| Formula | Space group | System | Functional | Remark | Result |
|---|---|---|---|---|---|
| Langmuir–Hinshelwood step Al(CH$_{3}$)$_{2}$* + MoCl$_{5}$* → Al(CH$_{3}$)$_{2}$Cl* + MoCl$_{4}$* on Mo(110) | - | - | r²SCAN+rVV10//rev-vdW-DF2 | this method puts whole depositions too far uphill | reaction energy E$_{rxn}$, non-interacting separate adsorbates -0.91 eV |
| amorphous InGaZnO4 | - | O atom (neighbours Ga at 1.85 Å (which has 4 O), Zn at 1.97 Å (5 O), In at 2.12 Å (5 O)), defect-free, quenched sample 3 | r2SCAN | not checked against measurements; a learned potential made the glass | initial-state O 1s core-level shift (CLS) from the mean O binding energy in the defect-free film 0.03 eV |
| GaF$_{3}$(01-12) with one added GaF$_{3}$ unit | - | reaction Ga(acac)2* + F* → GaF(acac)2(g) at the added Ga atom (originally bonded to 6 F), 2.01 nm² supercell | ωB97M-V//r²SCAN+rVV10 | not checked against measurements; a state may be metastable | energy change on desorption of the etch product 3.48 eV |
| wurtzite GaN | P63mc | P on N's site, charge 0, C3v symmetry, local vibrational mode: the highest of 2, 2-fold degenerate, in a phonon gap | RPBE at r²SCAN's lattice | its lab check passed, but had no case like this | harmonic wavenumber 475 cm⁻¹ |
| amorphous multicomponent oxide with In, Ga and Zn cations in a mole ratio of 3:1:2 | - | In atom (bonded to 5 O at 2.05 to 2.33 Å), defect-free, melt-quenched sample 5 | LAK on r²SCAN geometries | such values missed their lab check, which had only other elements; a learned potential made the glass | ¹¹⁵In quadrupolar coupling constant C_Q 267 MHz |
| alpha-quartz silicon dioxide | - | Pt interstitial, at the chemical-potential limit giving the lowest formation energy, Δμ(Pt) = 0 eV (elemental reference) | r²SCAN with HSE06 band edges | a lower state may be missing; an unsure finite-size correction; not checked against measurements | ΔE$_{f}$(q = +3) with the Fermi energy at the VBM -0.11 eV; ΔE$_{f}$(q = +2) with the Fermi energy at the VBM -0.21 eV; ΔE$_{f}$(q = -4) with the Fermi energy at the VBM 33.59 eV |
| O interstitial in an O-enriched TaN(001)/a-SiO$_{2}$/TaN(001) stack (+4.0 O/nm²) | - | 2.1 Å from the outermost electrode layer at interface 2, areal density 8.0×10¹³ cm⁻² | PBEsol | one site in one model | electron transfer to the electrode from the defect (QTAIM/Bader), number of electrons -0.76; charge state of the O atom by Bader charge partitioning -0.90 e |
| corundum (aluminium oxide) | - | S replacing O, neutral defects, 1 × 10²⁰ cm⁻³, directionally averaged | r²SCAN + T-matrix and Boltzmann transport | this method missed its lab check | κ$_{lat}$(200 K) 59.7 W/mK; κ$_{lat}$(400 K) 24.1 W/mK; κ$_{lat}$(600 K) 15.9 W/mK |
| Gd,Si-codoped polar orthorhombic (Pca2_1) ZrO$_{2}$ with Gd on 6.25% and Si on 3.12% of the cation sites and compensating vacancies on 1.56% of the O sites | - | cell and ions relaxed to zero stress, single Zr$_{29}$Gd$_{2}$SiO$_{63}$ SQS cell, single-domain state, 1 along the long axis, 3 along P measured from the fluorite phase | LDA | not checked against measurements | piezoelectric tensor element e31 -0.01 C/m2; piezoelectric tensor element e32 -1.24 C/m2; piezoelectric tensor element e15 0.21 C/m2; piezoelectric tensor element e24 0.90 C/m2 |
| BCl3 adsorbed on bare Ir(111) | - | coverage 0.98 per nm², reacted: split into BCl2 (on Ir) and Cl (on Ir), 1 B-Cl bond opened | vdW-DF2 | the same calculation in r2SCAN+rVV10 missed its lab check; other products may be lower | ΔE$_{ads}$, reactive, from the gas phase (exothermic < 0) -0.72 eV |
| wurtzite ZnO with Na on 16.7% of the cation sites and Al on 16.7% of the cation sites | - | stress-free, one quasi-random Zn32Na8Al8O48 cell, single domain | r2SCAN | not checked against measurements | piezoelectric tensor element e33 1.10 C/m2; piezoelectric tensor element e31 -0.51 C/m2; piezoelectric tensor element e15 -0.42 C/m2; thin-film piezoelectric stress constant e31,f (clamped) -1.10 C/m2 |
| the reaction SiF3I* → SiF2I* + F* on Si-terminated CoSi2(111) | - | - | harmonic transition-state theory on optB88-vdW//rev-vdW-DF2 | the same calculation in rev-vdW-DF2 missed its lab check on barriers; a lower path, on which other bonds change too, may exist | log10 k$_{f}$(200 °C) in s⁻¹ 1.0; log10 k$_{f}$(300 °C) in s⁻¹ 3.0; log10 k$_{f}$(400 °C) in s⁻¹ 4.3; 300 °C reverse rate constant per site at unit coverages, log10(k/s⁻¹) -1.0; log10 of the fraction of gas-phase collisions with the surface that lead to reaction at 300 °C -9.9 |
| Si (elemental silicon) | - | As interstitial, M$_{tot}$ = 0 μ_B at q = +3, M$_{tot}$ = 1 μ_B at q = +2 | HISS | the same atoms are lower as another defect; it has rearranged away from the named sites; one charge is never the lowest (negative U); such values missed their lab check | vertical emission energy for radiative capture of an electron by the defect in charge state +3 0.75 eV; vertical optical transition energy for hole ionization at q = +3 0.67 eV |
| the gas-phase reaction Ti(OMe)4 + NH3 → Ti(NH2)(OMe)3 + MeOH | - | - | transition-state theory on PBE0-D3(BJ) | not checked against measurements; the saddle lies below the separated products; the barrier from the reactants' complex may be much higher | common logarithm of the pseudo-unimolecular rate constant in s⁻¹ at 200 °C with the co-reactant at 100 Pa -3.6; common logarithm of the pseudo-unimolecular rate constant in s⁻¹ at 300 °C with the co-reactant at 100 Pa -2.5; common logarithm of the pseudo-unimolecular rate constant in s⁻¹ at 400 °C with the co-reactant at 100 Pa -1.7 |
| SnO$_{2}$ (P42/mnm) heavily doped with Se to 1.1×10²¹ cm⁻³ (2.08% substitution of O) | - | periodic array of neutral dopants, at the undoped r2SCAN lattice, site symmetry m, no spin-orbit coupling | LAK on r²SCAN geometries | the same calculation in HSE06 missed its lab check; another form is close in energy, and other methods may prefer it; other states lie between the host-like edges | theoretical doping-induced band gap change between the host-like band edges 0.206 eV |
| H-transfer step from adsorbed H$_{2}$O$_{2}$ to the Cu(111) surface, H$_{2}$O$_{2}$* → OOH* + H* | - | - | r²SCAN+rVV10//rev-vdW-DF2 | not checked against measurements | reaction energy E$_{rxn}$, non-interacting separate adsorbates -0.37 eV |